Computed values

4H-SiC(0001), with one H on each top Si atom, recoil ejection of SiH from the surface, kick 50° from the outward normal at a random open azimuth to the group SiH as a whole, which has 3 Si-C bonds to the surface and whose Si lies 1.49 Å below the highest atom, 0.98 nm² cell at 0 K, one trajectory after a recoil of 14.91 eV; r2SCAN molecular dynamics; largest displacement in the slab (as the SiH comes clear): 0.27 Å
hydroxylated α-Al2O3(0001), with 5.1 terminal OH and 5.1 bridging OH per nm², recoil ejection of OH from the surface, single 6.835 eV recoil event, entire OH fragment knocked perpendicularly away from the surface, initially held by 1 O–Al bond with its O atom 0.61 Å lower than the highest atom, lateral cell area 1.37 nm², 0 K; r2SCAN molecular dynamics; largest displacement in the slab (as the OH comes clear): 0.36 Å